DFT results

r2SCAN+rVV10 run on Tl₃RuCl₇ (Cm) finished: magnetic moment per atom = 0.0 μ_B/atom